First-principles data

alpha-calcium pentafluoroaluminate(110) slab in C2/c, F-terminated, with F and Ca beneath, from the bulk band edges by HSE06 => ionization potential 10.5 eV
AlFeRhTi(110) slab in F-43m, AlFeRhTi-terminated, with AlFeRhTi beneath, from the bulk band edges by r2SCAN => ionization potential 4.4 eV
Cu6La4MnS10(1-13) slab in P-1, terminated by a half layer of S, with a half layer of S and La beneath, from the bulk band edges by r2SCAN => ionization potential 5.1 eV
F2NiS6(111) slab in C2/m, S-terminated, with S, S (out of SF), S (out of SF) and S beneath, from the bulk band edges by HSE06 => ionization potential 5.8 eV
F6MnSr(01-12) slab in R-3m, F-terminated, with 2 F beneath, from the bulk band edges by HSE06 => ionization potential 10.5 eV
Co2O6ScSn(11-20) slab in R3, terminated by 2 O, with O beneath, from the bulk band edges by r2SCAN+U => ionization potential 7.1 eV
silver phosphate(10-1) slab in C2/c, terminated by a half layer of Ag, with O beneath, from the bulk band edges by r2SCAN => ionization potential 5.2 eV
MgZnSn2As4 in I-4, (001) surface, ending in half a plane of As over MgSn, from the bulk band edges by r2SCAN+rVV10 => ionization potential 5.2 eV
half-Heusler NiSbSc(111) slab, Sb-terminated, with Ni beneath, from the bulk band edges by r2SCAN => ionization potential 4.9 eV
Au2F8Ni(011) slab in P21/c, F-terminated, with F, Au, F and F beneath, from the bulk band edges by r2SCAN+U => ionization potential 9.5 eV
Cd2Hg2MgTe5(001) slab in I-4m2, terminated by a half layer of Hg, with Te and Cd beneath, from the bulk band edges by HSE06 => ionization potential 5.4 eV
PrZnSbO in P4/nmm, (101) surface, ending in Sb over ZnO, from the bulk band edges by HSE06 (remark: 4f levels left out) => ionization potential 4.5 eV
orthorhombic calcium titanate(010) slab, CaO-terminated, with O beneath, from the bulk band edges by r2SCAN => ionization potential 4.4 eV
CdNa4P2(0001) slab in R-3m, Na-terminated, with P beneath, from the bulk band edges by r2SCAN+rVV10 => ionization potential 3.4 eV
CuMgP2Y(10-12) slab in P3m1, P-terminated, with Mg beneath, from the bulk band edges by r2SCAN => ionization potential 3.8 eV
CaF5Ti(110) slab in C2/c, F-terminated, with F and F beneath, from the bulk band edges by HSE06 => ionization potential 7.8 eV
LaSi2P6 in Cmc21, (110) surface, ending in 2 P over LaSiP, from the bulk band edges by HSE06 => ionization potential 5.5 eV
FSb3Sr5(001) slab in I4/mcm, terminated by a half layer of SbF, with 2 Sr beneath, from the bulk band edges by r2SCAN+rVV10 => ionization potential 4.0 eV
BrDyS(013) slab in Pmmn, Br-terminated, with a half layer of S, Dy and Br beneath, from the bulk band edges by r2SCAN+rVV10 (remark: 4f levels left out) => ionization potential 7.1 eV
C2H4CuN8O2(010) slab in P-1, NH-terminated, with N beneath, from the bulk band edges by HSE06 => ionization potential 8.1 eV
BaGd2O5Pd(001) slab in P4/mbm, terminated by a half layer of O, with Gd2O beneath, from the bulk band edges by HSE06 => ionization potential 6.8 eV
Ba2CrO4(001) slab in P21/c, Ba-terminated, with O, pattern: 2 of 2 that end so beneath, from the bulk band edges by HSE06 => ionization potential 3.3 eV
double perovskite calcium orthotellurate(10-1) slab, O-terminated, with O, O and Ca beneath, from the bulk band edges by HSE06 => ionization potential 7.4 eV
Mg3CdS4 in P-43m, (211) surface, ending in half a plane of Mg2S2 over MgCdS2, from the bulk band edges by r2SCAN => ionization potential 6.7 eV